First-principles data

amorphous In-Ga-Zn-O (In:Ga:Zn = 3:1:2), O atom (bonded to 3 In and 1 Zn; 2.58 Å from the defect) at interstitial H (charge +1; as a hydroxyl; nearest metals In at 2.6 Å, In at 2.6 Å, In at 2.7 Å, In at 3.1 Å and In at 3.3 Å) by LAK on r2SCAN geometries (remark: such values missed their lab check; a learned potential made the glass; the sign means little, as η is near 1) → C_Q(¹⁷O) -1.12 MHz
CaRhIn4 [Pmma], r2SCAN structure, axes b < c < a by HSE06 + Boltzmann transport with a constant mean free path (remark: the same calculation in r2SCAN missed its lab check) → ordinary Hall coefficient R0 at 295 K in a weak field parallel to a (negative for electron-like carriers) 7.03 ×10⁻¹⁰ m³/C, low-field Hall coefficient R0 for H ∥ b at T = 295 K 3.57 ×10⁻¹⁰ m³/C, low-field ordinary Hall coefficient RH at 295 K for B ∥ c 9.75 ×10⁻¹⁰ m³/C, direction-averaged ordinary low-field Hall coefficient RH at 295 K (negative for electrons) 6.78 ×10⁻¹⁰ m³/C
Nb [Im-3m], O_i defect, lowest-energy site, O coordinated by 6 Nb, O from H2O with H2 released by r2SCAN+rVV10 on rescaled r2SCAN geometries (remark: the same calculation in r2SCAN missed its lab check on heats of solution) → dissolution energy neglecting zero-point vibrations -1.96 eV, E_sol incl. r2SCAN ZPE -2.18 eV
amorphous InGaZnO4 (cooled at 270 K/ps), O atom (bonded to 2 In and 1 Zn; 3.49 Å from the defect) at interstitial H (charge -1; as a hydroxyl; nearest metals In at 2.7 Å, In at 2.8 Å, Ga at 3.2 Å, In at 3.5 Å and Zn at 3.5 Å) by LAK on r2SCAN geometries (remark: such values missed their lab check; a learned potential made the glass; it may ionize in a larger cell; metals trap two of the electrons, and in HSE06 such forms are almost never as stable as charge +1) → C_Q(¹⁷O) -4.69 MHz
In/Y co-substituted wurtzite AlN with cation-site fractions of 16.7% In and 16.7% Y, stress-free, Al32In8Y8N48 SQS supercell, one configuration by DFT-LDA → longitudinal acoustic velocity along c (open circuit) 8.07 km s⁻¹
gas-phase reaction Sb(iBu)3 → Sb(iBu)2 + iBu by a collision-limit estimate on r2SCAN-D4//PBE0-D3(BJ) (remark: not checked against measurements) → upper bound on log10(k∞/s⁻¹) at 200 °C -2.8, upper bound on log10(k∞/s⁻¹) at 300 °C 1.3, upper bound on log10(k∞/s⁻¹) at 400 °C 4.3
AlMe3 adsorbed on β-Si3N4(0001) with 6.0 F and 6.0 NH per nm², molecularly adsorbed at 0.67 per nm² by r2SCAN+rVV10 (remark: at best metastable, as a reacted form is lower in r2SCAN+rVV10) → shortest bond from adsorbate Al to surface F 2.06 Å, maximum adsorption-induced Al–C bond length change 0.011 Å
reaction Ni(dmap)2(g) + SiH4(g) → NiSi(s) + 2 CH3N(CH3)CH2C(CH3)O(g) + 3 H2(g), dmap: 1-dimethylamino-2-propoxide by ωB97M-V with measured sublimation enthalpies and rev-vdW-DF2's formation energy of the solid (remark: this method missed its lab check) → enthalpy change of the reaction at 298 K -0.51 eV